According to r²SCAN, a Co interstitial defect (Co$_\text{i}$) in corundum (Al$_{2}$O$_{3}$) (in its lowest form at each charge) (remark: not checked against measurements) has a relaxation volume in charge state +1 with the Fermi level at the valence band maximum of 10.5 Å^3 and a relaxation volume at charge +1, Fermi level at the bottom of the conduction band of 18.4 Å^3.
At the ωB97M-V//ωB97X-D3(BJ) level, the gas-phase electron-impact dissociative ionization e + SiH$_{3}$Br → SiH$_{2}$Br⁺ + H + 2e (remark: not checked against measurements) shows a thermochemical threshold E$_{th}$(0 K) of 11.56 eV.
According to harmonic transition-state theory on rev-vdW-DF2, the reaction CoCp(CO)* → Co(CO)* + (Cp)* on Si-terminated CoSi2(111) (remark: this method missed its lab check on barriers) has a log10(k$_{f}$/s⁻¹) at 200 °C of 8.5, a log10(k$_{f}$/s⁻¹) at 300 °C of 9.4, a log10(k$_{f}$/s⁻¹) at 400 °C of 10.0 and a log10 k$_{b}$ (s⁻¹ per site, unit coverages) at 300 °C of 6.2.
According to HSE06, Cd on Ga's site next to a vacancy of N in wurtzite GaN [P63mc] (net spin 1 μB at charge +1 and 0 μB at charge 0) (remark: one charge is never the lowest (negative U)) has a mass-weighted structural difference ΔQ = (Σ m$_{i}$ ΔR_i²)^½ between charge states +1 and 0 of 3.45 amu^½ Å and a max. atomic displacement, +1/0 of 0.21 angstrom.